First-principles data

[LAK] CaC2-I(110) surface [#139], 16.2 Å film: theoretical minimum direct band gap = 2.106 eV
[DFT-PBE] cubic K2BiNbO6 [#225]: cell volume per atom = 14.0 Å3/atom
[DFT (r2SCAN)] Sr2CrO4Cl [Pbcm], Br substituting for Cl, 1 in 4: net magnetic moment of the simulation cell (spin only) = 4 μ_B, maximum atom-resolved spin moment = 0.746 μ_B
[SCAN] BN [P-6m2], sheet, 1 layer (remark: doubtful: it includes the strain energy of another functional's geometry): E_f = -1.43 eV atom⁻¹